We ran r2SCAN+rVV10 on PdCeKSe₃ [P2₁/m, No. 11] and found that its density of electronic states at ε_F is 0.26 per eV per atom. We ran DFT (r2SCAN) on RhZr₃ [P4/mmm, No. 123] and found that its density of electronic states at ε_F is 0.96 per eV per atom. When Rh6IrCu [P4/mmm] is calculated with DFT (r2SCAN), the density of electronic states at ε_F is 1.27 per eV per atom. When ReY₂C₂ [Pnma, No. 62] is calculated with DFT (r2SCAN), the density of electronic states at ε_F is 0.38 per eV per atom. We ran DFT (r2SCAN) on SnCrS₂ [C2/m, No. 12] and found that its density of electronic states at ε_F is 0.19 per eV per atom. We ran r2SCAN+rVV10 on AgLa₆Se₅ [C2/m, No. 12] and found that its density of electronic states at ε_F is 0.58 per eV per atom. When Pd₃Mg₂Sc₃ [Immm, No. 71] is calculated with DFT (r2SCAN), the density of electronic states at ε_F is 0.52 per eV per atom. When Pt₃IrSi₄ [Pm, No. 6] is calculated with DFT (r2SCAN), the density of electronic states at ε_F is 0.22 per eV per atom.